Calculated properties

Task: estimate the MS2 result for Al3 In1 P4 (space group No. 215) (remark: doubtful: it includes the strain energy of another functional's geometry).
Answer: mixing enthalpy with respect to F-43m InP and F-43m AlP 11.81 meV/atom

Task: estimate the WC result for Al1 In3 P4 (space group No. 215) (remark: doubtful: it includes the strain energy of another functional's geometry).
Answer: mixing enthalpy with respect to F-43m InP and F-43m AlP 7.793 meV/atom